LiTiVO$_{4}$ in P4$_{3}$22; r2SCAN+U; B$_{0}$: 130 GPa